First-principles data

Q: What does PBE give for Li₂PbTeO₆ in R3, No. 146 (remark: doubtful)?
A: The static relative permittivity is 18.5.

Q: What does GFN1-xTB (tight binding) give for GaAlAs2 in P3m1?
A: The mean atomic volume is 22.8 Å^3/atom.

Task: estimate the SCAN result for cubic SrHfO3 in Pm-3m.
Answer: mean atomic volume 13.9 Å^3/atom

Task: estimate the rSCAN result for ordered Ge₀.₇₅Si₀.₂₅ in P3m1, No. 156 (remark: doubtful: it includes the strain energy of another functional's geometry).
Answer: enthalpy of formation 0.03 eV atom⁻¹

Q: What does PET-MAD-S 1.6+D3(BJ) (machine-learned potential) give for the thallium gallium aluminum nitride TlGa₃AlN₅ in R3m, No. 160 (remark: without LO-TO splitting)?
A: The maximum zone-center phonon frequency (no LO-TO splitting) is 777 1/cm.

Q: What does PBE+U give for Li4CoO3 in Cc?
A: The magnetic moment is 0.38 Bohr magnetons per atom.

Q: What does PET-MAD-S 1.6 (machine-learned potential) give for ordered GaP₀.₇₅As₀.₂₅ in Amm2, No. 38 (+0.75% uniaxial strain along [100])?
A: The mean atomic volume is 20.9 Å^3/atom.

Q: What does optB88-vdW give for the gallium aluminum antimonide Ga₂AlSb₃ in I4̄m2, No. 119 (+1.5% shear strain between [110] and [001])?
A: The computed band gap is 0.00 eV.

Task: estimate the PBE result for the magnesium scandium aluminum oxide MgScAlO₄ in R3m, No. 160 (-1.6% uniaxial strain along [11-20]).
Answer: elastic strain energy 1.774 meV atom⁻¹ and uniaxial stress (+ tensile, − compressive) -3.211 GPa

Q: What does PBEsol+D3(BJ) give for dhcp Al?
A: The elastic modulus C13 is 62.18 GPa, the elastic modulus C33 is 134.8 GPa, the elastic modulus C44 is 31.20 GPa, the VRH Poisson's ratio is 0.323, the longitudinal wave velocity of the polycrystalline aggregate is 6.968 km/s and the polycrystalline shear wave velocity is 3.565 km/s.
As measured, Al (Fm-3m) has a Poisson's ratio of 0.35 (refined aluminium) and a longitudinal speed of sound of 6.42 km/s (approximate). As measured, Al (phase not stated) has a transverse speed of sound of 3.04 km/s (rolled, isotropic).

Q: What does PBE give for Ta₃Co₃Ge₂Si in P6̄, No. 174?
A: The D(E) averaged from about 0.2 eV below to about 0.2 eV above EF is 0.770 states/eV per atom.

Q: What does WC give for the indium aluminum nitride In₅AlN₆ in R3, No. 146 (remark: doubtful: it includes the strain energy of another functional's geometry)?
A: The enthalpy of formation is -0.21 eV atom⁻¹.